DFT results

Cu2O (red copper oxide) (space group Pn-3m), +3% uniaxial strain along [111]; PET-OMat-S (machine-learned potential); lowest zone-center optical phonon frequency (negative if imaginary) 65.34 cm⁻¹